Calculated properties

* α-cristobalite SiO2(101) with 4.9 single silanols per nm², band of the Hf-O stretch of OH bonded to Hf (mixed with the bend of OH bonded to Hf; the 2nd highest in wavenumber of 3 such; one mode per cell) at the reacting site before the step Hf-O-H* + ZnEt2 → Hf-O-ZnEt* + C2H6 (earlier: HfCl4 binds at O-H and loses Cl as HCl, then H2O replaces the grafted group's Cl with OH, releasing HCl (three times)), 1.6 nm² cell: rev-vdW-DF2 mean length of the stretching bonds 1.998 Å